{"formula": "orthorhombic Si₂N₂O", "sg": "Cmc2₁", "case": "-3.6% biaxial (010) strain at constant perpendicular cell length", "xc": "PBEsol", "mean nearest-neighbor separation [angstrom]": 1.655, "shortest O–X distance (X in the first shell) [angstrom]": 1.622, "maximum distance from O to its first-shell neighbors [angstrom]": 1.622}
{"formula": "monoclinic TiHf₃Se₈", "sg": "C2/m", "case": "constrained to the Hf₃ZrSe₈ lattice", "xc": "LDA", "mean nearest-neighbor separation [angstrom]": 2.564, "mean bond length between the Ti site and its 6 nearest neighbours [angstrom]": 2.552}
{"formula": "cubic perovskite PbRbI₃", "case": "constrained to the CsPbI₃ lattice", "xc": "r2SCAN", "mean nearest-neighbor separation [angstrom]": 3.438, "mean bond length between the Rb site and its 12 nearest neighbours [angstrom]": 4.490}
{"formula": "monoclinic BiTl₂SbS₄", "sg": "C2/m", "case": "strained +1.5% in shear between [100] and [010]", "xc": "PBEsol", "mean nearest-neighbor separation [angstrom]": 2.848, "shortest S–X distance (X in the first shell) [angstrom]": 2.760, "maximum distance from S to its first-shell neighbors [angstrom]": 3.152}